Calculated properties

| formula | symmetry | case | theory | result |
|---|---|---|---|---|
| MnCsHP3O10 | C2 | - | r²SCAN | formation energy per atom -2.26 eV atom⁻¹ |
| Mg(OH)2·2H2O | I-4m2 | - | r²SCAN+D3 | atomic volume 6.5 Å^3/atom |
| Li8GdCu | Pmma | - | r²SCAN | atomic volume 21.2 Å^3/atom |
| MgZrF6 | Imma | - | HSE | computed band gap E_g 7.11 eV |
| UTaN2 | P63/mmc | - | r²SCAN | atomic volume 12.3 Å^3/atom |
| Ga2Hf | I4_1/amd | - | r²SCAN | theoretical density 10.24 g/cm3; decomposition energy ΔE_d (compound minus competing phases) -6 meV/atom; E_coh per atom 4.51 eV atom⁻¹; density of states at the Fermi energy 0.29 per eV per atom |
| Ba3RhC3N3 | P6_3/m | - | r²SCAN | magnetization M 0.00 Bohr magnetons per atom |
| Ni7CoH | F-43m | double counting: fixed, kelvin: 600 | PBEsol+DMFT at 600 K with a fixed double counting, paramagnetic | band gap of the paramagnetic state from DMFT 0.0 eV; DMFT quasiparticle mass enhancement m*/m_b 2.8; Sommerfeld coefficient γ per formula unit from DMFT 183.9 mJ/(mol K²); largest long-lived local moment along one axis in paramagnetic DMFT 1.5 Bohr magnetons; max. local √⟨m_z²⟩ (DMFT) 1.83 Bohr magnetons |
| MgBr2·9H2O | C2/c | - | GW (G0W0 from r²SCAN) | computed band gap E_g 7.87 eV |
| LiZrTiAs | P4/nmm | - | r²SCAN | atomic volume 17.4 Å^3/atom |
| SnMn2O6 | P4_2/mnm | - | r²SCAN+rVV10 | largest site-resolved magnetic moment 2.45 Bohr magnetons; saturation magnetization 0.00 T; min(E_non-FM) − E_FM -43 meV per magnetic atom |
| CrSrF6 | R-3 | - | r²SCAN | magnetization M 0.25 Bohr magnetons per atom |
| Ba2TaMoO6 | Cmmm | - | r²SCAN | formation energy per atom -2.97 eV atom⁻¹ |
| FeK2Se2 | Ibam | - | r²SCAN+rVV10 | formation energy per atom -1.05 eV atom⁻¹ |
| InTlSb2O8 | C2 | - | r²SCAN+rVV10 | formation energy per atom -1.49 eV atom⁻¹ |
| Hg13Mn2Li2O3 | C2/m | - | r²SCAN | theoretical density 11.38 g/cm3; decomposition energy ΔE_d (compound minus competing phases) 40 meV/atom; E_coh per atom 1.86 eV atom⁻¹; density of states at the Fermi energy 0.26 per eV per atom |